{"compound": "PdNiP", "space_group": "P4/nmm", "method": "PBEsol", "lowest zone-center optical phonon frequency (negative if imaginary) [cm⁻¹]": 61.19}
{"compound": "MgIn2", "space_group": "Cm", "method": "r2SCAN", "shortest interatomic distance [angstrom]": 3.083}